Q: What does ωB97M-V//ωB97X-D3(BJ) give for gaseous MoF(NH2)⁺ (quartet, cation of: amidofluoromolybdenum) (remark: the doublet is spin-contaminated, so the true gap may differ much)?
A: The electronic energy of the doublet relative to the quartet is 0.52 eV.

Q: What does r2SCAN-D4//ωB97X-D3(BJ) give for gaseous Mo(OH)2⁺ (quartet, cation of: dihydroxomolybdenum) (remark: the doublet is spin-contaminated, so the true gap may differ much)?
A: The electronic energy of the doublet relative to the quartet is 0.58 eV.

Q: What does r2SCAN-D4//ωB97X-D3(BJ) give for gaseous IrHCl2⁺ (quartet, cation of: dichlorohydridoiridium) (remark: the doublet is spin-contaminated, so the true gap may differ much)?
A: The electronic energy of the doublet relative to the quartet is 0.16 eV.

Q: What does B2GP-PLYP-D3(BJ)//ωB97X-D3(BJ) give for gaseous WMe3 (name: trimethyltungsten) (remark: the doublet is spin-contaminated, so the true gap may differ much)?
A: The electronic energy of the doublet relative to the quartet is 0.52 eV.

Task: estimate the ωB97M-V//ωB97X-D3(BJ) result for gaseous WHCl3⁻ (quartet, anion of: trichlorohydridotungsten) (remark: the doublet is spin-contaminated, so the true gap may differ much).
Answer: electronic energy of the doublet relative to the quartet 0.40 eV

Task: estimate the r2SCAN-D4//ωB97X-D3(BJ) result for gaseous IrBr⁻ (quartet, anion of: iridium monobromide) (remark: a ground state's spin is unsure).
Answer: electronic energy of the doublet relative to the quartet 0.24 eV

Task: estimate the PBE0-D3(BJ)//ωB97X-D3(BJ) result for gaseous IrMeF2⁺ (quartet, cation of: difluoro(methyl)iridium) (remark: the doublet is spin-contaminated, so the true gap may differ much).
Answer: electronic energy of the doublet relative to the quartet 0.39 eV

Task: estimate the PBE0-D3(BJ)//ωB97X-D3(BJ) result for gaseous VO(OMe)⁻ (quartet, anion of: methoxooxovanadium) (remark: the doublet is spin-contaminated, so the true gap may differ much).
Answer: electronic energy of the doublet relative to the quartet 0.49 eV

Task: estimate the B2GP-PLYP-D3(BJ)//ωB97X-D3(BJ) result for gaseous CoCp(CNMe)⁺ (quartet, cation of: (cyclopentadienyl)(methyl isocyanide)cobalt) (remark: the doublet is spin-contaminated, so the true gap may differ much).
Answer: electronic energy of the doublet relative to the quartet 0.47 eV

Q: What does B2GP-PLYP-D3(BJ)//ωB97X-D3(BJ) give for gaseous IrO (name: iridium monoxide) (remark: the doublet is spin-contaminated, so the true gap may differ much; a ground state's spin is unsure)?
A: The electronic energy of the doublet relative to the quartet is 0.39 eV.

Task: estimate the PBE0-D3(BJ)//ωB97X-D3(BJ) result for gaseous NbF2Cl⁻ (quartet, anion of: chlorodifluoroniobium) (remark: a ground state's spin is unsure).
Answer: electronic energy of the doublet relative to the quartet 0.26 eV

Task: estimate the ωB97M-V//ωB97X-D3(BJ) result for gaseous WOF (name: fluorooxotungsten) (remark: the doublet is spin-contaminated, so the true gap may differ much).
Answer: electronic energy of the doublet relative to the quartet 0.39 eV

Q: What does PBE0-D3(BJ)//ωB97X-D3(BJ) give for gaseous Nb(NEt2)3⁻ (quartet, anion of: tris(diethylamido)niobium)?
A: The electronic energy of the doublet relative to the quartet is 0.31 eV.

Task: estimate the PBE0-D3(BJ)//ωB97X-D3(BJ) result for gaseous RhH2F⁺ (quartet, rearranged, cation of: fluorodihydridorhodium) (remark: a ground state's spin is unsure).
Answer: electronic energy of the doublet relative to the quartet 0.17 eV

Q: What does PBE0-D3(BJ)//ωB97X-D3(BJ) give for gaseous ReI4 (name: rhenium tetraiodide)?
A: The electronic energy of the doublet relative to the quartet is 0.19 eV.

Task: estimate the B2GP-PLYP-D3(BJ)//ωB97X-D3(BJ) result for gaseous Mo(PF3)⁻ (quartet, anion of: (trifluorophosphine)molybdenum) (remark: the doublet is spin-contaminated, so the true gap may differ much; a ground state's spin is unsure).
Answer: electronic energy of the doublet relative to the quartet 0.02 eV